Simulation summary

Crystal, Space group, Case, Theory, P off-centering distance d_off [Å]
α-Al₂O₃, "R3̄c, No. 167", "P_Al, neutral", DFT (r2SCAN), 0.27
MgO, Fm-3m, "P on Mg's site, charge +3", DFT (r2SCAN), 0.00
beta-Si3N4, P63/m, "P on N's site, 6h N site, charge +1, 1 unpaired electron", DFT (r2SCAN), 0.17
wurtzite ZnO, -, "P_Zn, charge +3", DFT (r2SCAN), 0.03
wurtzite AlN, P63mc, "P on Al's site, charge +2", DFT (r2SCAN), 0.01
zinc blende GeSi, -, "P_Ge, ordered model, charge +1", DFT (r2SCAN), 0.00